wurtzite beryllia [P6₃mc], nitrogen at the oxygen position; HSE; nearest-neighbor N-Be distance (charge state +1): 1.70 Å; nitrogen displacement from the lattice site in the +1 charge state: 0.19 Å; nearest-neighbor N-Be distance (charge state 0): 1.65 Å; nitrogen displacement from the lattice site in the 0 charge state: 0.13 Å; nearest-neighbor N-Be distance (charge state -1): 1.59 Å; nitrogen displacement from the lattice site in the -1 charge state: 0.01 Å